Ta₂PtTe₆ (C2/m, #12) by HSE06 (remark: doubtful: it includes the strain energy of another functional's geometry) → formation energy -0.46 eV per atom